Computed values

HSE06 run on AgKSe (100) (P4/nmm), 13.3 Å thick film finished: computed minimum direct energy gap = 1.401 eV
HLE16 run on TlCdSbBr6 (P312), (11-20) surface, 7.1 Å film finished: computed minimum direct energy gap = 3.394 eV